Computed values

We ran r2SCAN+rVV10 on P21/c ZrO₂ co-doped with 6.25% La and 6.25% Ga on the cation sublattice, charge-compensated by vacancies on 3.12% of O sites (unstressed, disorder represented by a single Zr₂₈La₂Ga₂O₆₂ quasirandom cell) (remark: not checked against measurements) and found that its Hill bulk modulus is 162 GPa and its Hill shear modulus is 77 GPa. We ran CCSD(T)//ωB97X-D3(BJ) on IF₆⁺ formation from gas-phase IF₇ (e⁻ + IF₇ → IF₆⁺ + F + 2e⁻) (remark: not checked against measurements) and found that its thermochemical threshold energy at 0 K is 11.87 eV. We ran r2SCAN+rVV10 on SiMe3(NMe2) adsorbed on bare α-quartz SiO2(0001), closed by siloxane bridges (coverage 0.70 per nm², intact) and found that its deformation energy of the surface is 0.01 eV, its deformation energy of the adsorbate is 0.02 eV, its interaction energy of the deformed adsorbate and surface is -0.55 eV and its nonlocal dispersion term of the adsorption energy is -0.37 eV. When the Ti-C pair (Ti on Al's site and interstitial C) in tetragonal Al₂Cu (I4/mcm) (θ phase structure, 96-site supercell, 4.03 Å apart, sharing no host neighbours, C beside 4 Al) is calculated with r2SCAN, the change in the relaxation volume on pairing is 0.6 Å³, the largest displacement of a host atom is 0.20 Å, the Bader charge of Ti is 1.11 e, the shortest Ti-Cu distance is 2.59 Å, the displacement of Ti off the lattice site is 0.15 Å and the Bader charge of C is -2.63 e. When H₂S on the fully Ge–H terminated Ge(111) surface (molecularly adsorbed at 0.80 per nm²) is calculated with r2SCAN+rVV10, the shortest nonbonded distance from adsorbate S to surface H is 2.94 Å and the largest change in S-H bond length on adsorption is 0.002 Å. We ran PBEsol on Lu,Nb-codoped polar orthorhombic HfO₂ (Pca2₁) with 12.5% Lu and 12.5% Nb on the cation sites (fully relaxed (zero stress), one Hf₂₄Lu₄Nb₄O₆₄ SQS realization, single ferroelectric domain, Voigt axes 1 ∥ long lattice vector and 3 ∥ P counted from fluorite) (remark: not checked against measurements) and found that its elastic constant C11 is 356 GPa, its elastic constant C22 is 377 GPa, its elastic constant C33 is 366 GPa, its elastic constant C23 is 125 GPa, its elastic constant C13 is 107 GPa and its elastic constant C12 is 138 GPa. When O substituting for N at the 180° domain wall on (10-10) in wurtzite AlN (zigzag IDB* kept flat while moving past a defect of charge +1, one per 93 Å² of wall, crystal biaxially strained by +2% in the basal plane) is calculated with LDA on r2SCAN+rVV10 geometries (remark: not checked against measurements; uncorrected for its images' field, which can attract the wall), the barrier for the wall to step through the defect (easier direction) is 2.201 eV, the barrier for the wall to step through the defect (harder direction) is 2.370 eV, the highest overall climb for the wall to pass the defect (easier direction) is 2.484 eV and the highest overall climb for the wall to pass the defect (harder direction) is 2.490 eV. We ran HSE06 ΔSCF on r2SCAN geometries on the Al_{Ga}–V_{O} center in monoclinic GaInO₄Zn (P2/m) (Ga and Zn ordered in rows, charge 0, on the O site with 2 Ga at 1.88 to 2.15 Å and 2 Zn at 1.97 Å, atom: Al with 4 O at 1.76 to 1.78 Å, part of the defect) (remark: such values missed their lab check, which had only other elements) and found that its core-level Al 2p binding-energy shift (relative to Al on Ga's site at charge 0) is -0.18 eV.